DFT results

With PBE0-D3(BJ), we obtain for the gas-phase reaction In(NH2)2(NMe2) → In(NH2)2 + NMe2 a r(In-N), leaving ligand, reactant geometry of 2.014 Å, a total bond order to the leaving ligand (Wiberg-Mayer analysis) of 0.86, a reciprocal of the compliance constant of the bond that breaks of 292 N/m, a Bader fragment charge of the leaving ligand before dissociation of -0.54 e and a non-ZPE-corrected dissociation energy to fragments in their unrelaxed geometries of 240 kJ mol⁻¹.
With PBE0-D3(BJ), we obtain for the gas-phase reaction InF3(NH2Me) → InF3 + MeNH2 a r(In-N), leaving ligand, reactant geometry of 2.256 Å, a total bond order to the leaving ligand (Wiberg-Mayer analysis) of 0.40, a reciprocal of the compliance constant of the bond that breaks of 116 N/m, a Bader fragment charge of the leaving ligand before dissociation of 0.18 e and a non-ZPE-corrected dissociation energy to fragments in their unrelaxed geometries of 173 kJ mol⁻¹.